First-principles data

Ru5W3B2 (P2/m), NSP calculation | r²SCAN | mass density: 14.01 g cm⁻³ | energy of cohesion: 6.91 eV atom⁻¹ | density of states at the Fermi level: 0.567 per eV per atom
Sc4As3 (I-43d) | r²SCAN | mass density: 4.91 g cm⁻³ | decomposition energy ΔE_d (compound minus competing phases): 46 meV atom⁻¹ | energy of cohesion: 4.89 eV atom⁻¹ | density of states at the Fermi level: 0.64 per eV per atom
Fe3Zr2Si (P6_3/mmc) | r²SCAN | mass density: 7.17 g cm⁻³ | decomposition energy ΔE_d (compound minus competing phases): -4 meV atom⁻¹ | energy of cohesion: 5.46 eV atom⁻¹ | density of states at the Fermi level: 0.43 per eV per atom
Mo4SrO12 (Im-3m) | r²SCAN+U | mass density: 4.88 g cm⁻³ | decomposition energy ΔE_d (compound minus competing phases): 91 meV atom⁻¹ | density of states at the Fermi level: 0.17 per eV per atom
MgTe (Fm-3m) | r²SCAN+rVV10 | mass density: 4.85 g cm⁻³ | decomposition energy ΔE_d (compound minus competing phases): 36 meV atom⁻¹ | energy of cohesion: 3.15 eV atom⁻¹; vs measured: MgTe (phase not stated): cohesive energy 2.86 eV per atom (heats of formation); MgTe (wurtzite, P63mc): density 3.85 g/cm³
Be2La2O5 (C2/c) | r²SCAN | mass density: 6.07 g cm⁻³ | decomposition energy ΔE_d (compound minus competing phases): 10 meV atom⁻¹ | energy of cohesion: 6.66 eV atom⁻¹; vs measured: density 6.061 g/cm³ (monoclinic, single crystal)
LaAg4Cd8 (I4/mmm) | r²SCAN+rVV10 | mass density: 9.07 g cm⁻³ | decomposition energy ΔE_d (compound minus competing phases): 10 meV atom⁻¹ | energy of cohesion: 2.30 eV atom⁻¹ | density of states at the Fermi level: 0.45 per eV per atom
Zr3NiGa3 (C2/m) | r²SCAN | mass density: 7.22 g cm⁻³ | decomposition energy ΔE_d (compound minus competing phases): 37 meV atom⁻¹ | energy of cohesion: 4.99 eV atom⁻¹ | density of states at the Fermi level: 0.63 per eV per atom